Task: estimate the PBEsol result for a (101) slab of CaLa2O2 (calcium lanthanum oxide) (space group I4/mmm, no. 139) (film thickness 12.0 Å).
Answer: density of states within about 0.2 eV of the Fermi energy 0.991 states/eV per atom

Q: What does SevenNet-0 (machine-learned potential) give for a neutral Ta vacancy (next to 3 C and 3 N) in Ta5C2N3 (space group P-6m2) (40-atom cell, from the pure elements)?
A: The defect formation enthalpy ΔH_f is 2.10 eV.

Task: estimate the PBEsol result for ordered Cs0.5Rb0.5MnBr3 (space group P-6m2, no. 187) (remark: not the ground state).
Answer: ΔE_f -1.31 eV atom⁻¹

Task: estimate the HSEsol result for a (110) slab of Mg-Y-Sc compound MgY5Sc4 (space group P4/mmm, no. 123) (film thickness 9.7 Å) (remark: doubtful: it includes the strain energy of another functional's geometry).
Answer: γ_surf 1.11 J/m2

Task: estimate the PBEsol result for the (010) ordered In0.5Al0.5P0.5As0.5 surface (space group Cm, no. 8) (film thickness 10.2 Å).
Answer: valence band maximum below the vacuum level 5.28 eV

Task: estimate the r2SCAN result for Ge substituting for As (8-fold site) in Zr3Ti4As4 (space group Immm) (12.5% Ge).
Answer: density of states within about 0.4 eV of the Fermi energy 0.646 states/eV per atom

Task: estimate the r2SCAN+rVV10 result for Nb_Si in wurtzite-stannite Cu2HgSe4Si (substitution level 1/4).
Answer: computed largest E_g near the Fermi energy 0.228 eV and computed HOMO-LUMO gap 0.000 eV

Task: estimate the PBEsol result for I_Hg (q = 0) in C2HgIKN2 (space group Cmcm, no. 63) (28-atom host supercell, chemical potentials taken from the elemental phases).
Answer: defect formation enthalpy ΔH_f 1.94 eV

Task: estimate the HSE06 result for PbSn5Te6 (lead tin telluride) (space group C2/m, no. 12).
Answer: computed largest E_g near the Fermi energy 0.352 eV and computed HOMO-LUMO gap 0.352 eV

Task: estimate the r2SCAN+rVV10 result for Au substituting for Fe in Cs4FeO3 (space group P-1) (1 in 4).
Answer: total spin moment m_s of the cell 11 Bohr magnetons and largest single-site spin moment (m_max) 3.295 Bohr magnetons

Q: What does r2SCAN give for Ba2CrO3F (space group P4/nmm)?
A: The computed E_g is 1.55 eV.

Q: What does PBEsol give for a neutral H interstitial in Ba2GaSnP (space group P-1) (30-atom cell)?
A: The computed HOMO-LUMO gap is 0.000 eV.

Q: What does PET-OMat-S (machine-learned potential) give for MgNi2H3 (magnesium nickel hydride) (space group Cmce, no. 64)?
A: The average volume per atom is 7.8 Å³ per atom.

Q: What does OFR2 give for Zn_Si (next to 6 Hf and 2 Si) in HfSi2 (hafnium silicide) (space group C2/c, no. 15) (substitution level 1/20)?
A: The density of states within about 0.4 eV of the Fermi energy is 0.212 states/eV per atom.

Task: estimate the r2SCAN result for CO2Ti6 (space group Pnnm, no. 58).
Answer: ΔE_f -1.59 eV atom⁻¹

Q: What does PBEsol give for the (110) ordered Cd0.5Zn0.5Te surface (space group Pmc2_1, no. 26) (film thickness 7.7 Å)?
A: The computed E_g is 1.55 eV.

Q: What does HSE12s give for the (100) surface of VSiSb (space group P4/nmm) (5.3 Å film) (remark: doubtful)?
A: The density of states within about 0.2 eV of the Fermi energy is 0.335 states/eV per atom.

Task: estimate the PET-OMat-S (machine-learned potential) result for B_N (site 1 of 2) in Ti2NbMo3N6 (titanium niobium molybdenum nitride) (space group R3, no. 146) (substitution level 1/24).
Answer: energy of substitution 2.05 eV

Q: What does LDA give for the Rh-Pd-Zn-Ga compound RhPdZnGa (space group P4mm, no. 99)?
A: The density of states within about 0.2 eV of the Fermi energy is 0.344 states/eV per atom and the avg. Fermi velocity v_F is 5.622 10⁵ m/s.

Q: What does r2SCAN+rVV10 give for the (311) L12 CuPd3 surface (film thickness 11.5 Å) (remark: doubtful)?
A: The density of states within about 0.2 eV of the Fermi energy is 1.028 states/eV per atom.

Task: estimate the r2SCAN+rVV10 result for Pb_Ag (site 2 of 2) in Ag3NbSe2Te2 (space group Cmm2, no. 35) (substitution level 1/12).
Answer: total spin moment m_s of the cell 1 Bohr magnetons and largest single-site spin moment (m_max) 0.260 Bohr magnetons

Task: estimate the mTASK result for AsGeMgP (space group I2_12_12_1, no. 24).
Answer: effective mass of electrons 0.46 m_e

Q: What does HSE06 give for a neutral Si-on-Co antisite in HfCoSi (space group P4/nmm) (24-atom cell, from the pure elements) (remark: doubtful: it includes the strain energy of another functional's geometry)?
A: The defect formation enthalpy ΔH_f is 0.78 eV.

Task: estimate the PBEsol result for the Ir-Rh-Al compound Ir4RhAl5 (space group P4/mmm, no. 123).
Answer: bulk modulus B_0 241 GPa

Q: What does HSE06 give for Tl_Cd in BaCdS2 (barium cadmium sulfide) (space group Pnma, no. 62) (substitution level 1/8) (remark: doubtful)?
A: The total spin moment m_s of the cell is 0.000 Bohr magnetons and the largest single-site spin moment (m_max) is 0.000 Bohr magnetons.

Q: What does HISS+SOC give for the (100) ordered Hg0.4Zn0.6S surface (space group Imm2, no. 44) (film thickness 7.8 Å)?
A: The electron affinity χ is 3.92 eV.

Q: What does HSE06 give for Br substituting for S in a sheet of YSI (1 in 12)?
A: The computed largest E_g near the Fermi energy is 3.383 eV and the computed HOMO-LUMO gap is 0.000 eV.

Task: estimate the r2SCAN result for P_Se (next to 4 Mg) in ordered Mg0.4Hg0.2Zn0.4Se (space group I-4m2, no. 119) (substitution level 1/25).
Answer: energy of substitution 3.17 eV

Task: estimate the HSE06 result for Bi substituting for Zr (site 3 of 3) in Hf3Zr5N8 (space group R-3m) (1 in 10).
Answer: density of states within about 0.4 eV of the Fermi energy 0.266 states/eV per atom

Q: What does PBEsol give for a neutral He interstitial in PuRhGa (space group P31m) (27-atom cell) (remark: not the ground state; doubtful: the result may have an error that comes from the set-up or the analysis)?
A: The largest single-site spin moment (m_max) is 4.565 Bohr magnetons.

Q: What does r2SCAN+D4 give for BrCsF2 (space group P6_3/mmc, no. 194)?
A: The computed E_g is 3.68 eV.

Q: What does HSE06 give for a (001) slab of V-Rh compound V4Rh (space group C2/m, no. 12) (film thickness 10.5 Å)?
A: The density of states within about 0.2 eV of the Fermi energy is 0.709 states/eV per atom.